Simulation summary

compound; case; method; remark; Arrhenius activation energy of the reaction from the adsorbed state at 250 °C [eV]; log10 of the first-order rate constant for reaction of the adsorbed species, in s⁻¹, at 250 °C; log10(k_rev/s⁻¹) at 250 °C; log10 of the reaction probability per impingement at T = 250 °C
amorphous SiO2 with 4.1 OH per nm², carrying the product of O-H* + Mo(C6H6)2 → O-Mo(C6H6)(C6H6·H)*; reaction Mo(C6H6)(C6H6·H)* + H2 → MoH(C6H6)(C6H6·H)* + H* (with that H on an atom that held the fragment, and then MoC12H14 leaves to the gas), 1.45 nm² cell, gas at 10 Pa; transition-state theory on rev-vdW-DF2//r2SCAN+rVV10; "not checked against measurements; a lower path may exist; one patch of a glass that a learned potential made; the precursor's own reaction is doubtful; the slab has a lower form; with estimated vibrations"; 0.69; 5.1; 7.3; -8.3